Calculated properties

formula & space group & system & functional & remark & surface energy [J/m2] \\
\hline
Pb$_{2}$CdSeTe$_{2}$ & Imm2 & (010) surface, film thickness 6.2 Å & DFT-r2SCAN & - & 0.1 \\
RhCu5Al6 & Cmmm & (010) surface, 12.6 Å film & HISS & doubtful: it includes the strain energy of another functional's geometry & 1.2 \\
Hg$_{2}$NbF$_{6}$ & P-31m & (10-10) surface, film thickness 8.7 Å & DFT-PBEsol & - & 0.2 \\
LaIr$_{2}$Al$_{2}$ & P4/nmm & (100) surface, film thickness 12.8 Å & DFT-HSE06 & doubtful: it includes the strain energy of another functional's geometry & 1.7 \\
RbSrSb & P4/nmm & (101) surface, 9.3 Å film & TM & - & 0.4 \\
LaSbP2 & Cm & (010) surface, 11.9 Å film & PBEsol+D3(BJ) & doubtful: it includes the strain energy of another functional's geometry & 1.3 \\
CaCuAs & I4$_{1}$md & (110) surface, film thickness 5.8 Å & MACE-MPA-0 (machine-learned potential) & - & 0.8 \\
NbW$_{3}$Mo$_{2}$ & Imma & (110) surface, film thickness 4.0 Å & DFT-r2SCAN & - & 3.3 \\
Ir$_{4}$Co & I4/m & (110) surface, film thickness 4.2 Å & DFT-HSE06 & doubtful: it includes the strain energy of another functional's geometry & 3.3 \\
CaAu3Zn3 & P63/m & (0001) surface, 4.2 Å film & DFT-PBEsol & - & 0.9 \\
Ag$_{2}$PdO$_{2}$ & C2/m & (110) surface, film thickness 8.5 Å & r2SCAN+rVV10 & doubtful: it includes the strain energy of another functional's geometry & 1.7 \\
Co$_{2}$Pd$_{2}$Ni$_{3}$ & Imm2 & (010) surface, film thickness 8.8 Å & DFT (LDA) & doubtful: it includes the strain energy of another functional's geometry & 2.9 \\
FeN$_{2}$ (iron dinitride) & Pnnm & (010) surface, film thickness 11.4 Å & MACE-MPA-0 (machine-learned potential) & - & 1.2 \\
hexagonal yttrium disilicide & - & (10-11) surface, film thickness 7.8 Å & DFT-HSE06 & doubtful: it includes the strain energy of another functional's geometry & 0.6 \\
Zr$_{3}$CoGe$_{2}$ & Pnma & (100) surface, film thickness 16.0 Å & MACE-MPA-0 (machine-learned potential) & - & 1.7 \\
Ta$_{4}$FeRh & P4/mcc & (101) surface, film thickness 3.9 Å & DFT-PBEsol & - & 2.8 \\